DFT results

Crystal  Symmetry  System  Theory  Remark  Result
RePd5Sn  P4/mmm  -  DFT (PBEsol)  -  ΔHf -0.04 eV atom⁻¹
Mo3TiHf2C2  P3m1  -  RPA@PBEsol  doubtful: it includes the strain energy of another functional's geometry  ΔHf -0.15 eV atom⁻¹
CrMgRbCsH6  P3m1  opposite spins on successive (10-11) layers  HSEsol  doubtful: it includes the strain energy of another functional's geometry  energy difference ΔE relative to the ferromagnetically initialised solution -4.24 meV per Cr atom
C3H12AlN  R3m  +3.6% (11-20) biaxial strain  HSE06+D3  -  calculated VBM–CBM gap 6.56 eV
CdNi8  I4/mmm  -  hybrid DFT (HSE06)  -  ΔHf -0.02 eV atom⁻¹
Al4P3As  R3m  -  DFT (LDA)  -  average volume per atom 20.7 Å³/atom
Au2In3Sb2  Fmm2  at 4 GPa  DFT (PBEsol)  -  largest Au–ligand distance in the first coordination shell 3.259 Å; volume strain εV -5.438 %
Cd2SeO  P-4m2  -  r2SCAN+D3(BJ)  -  calculated direct band gap 0.524 eV